Simulation summary

Crystal; Symmetry; Method; net magnetization [T]; Fermi-level spin polarization [%]
Sr8Fe8O23; I4/mmm; r2SCAN+U; 0.66; 100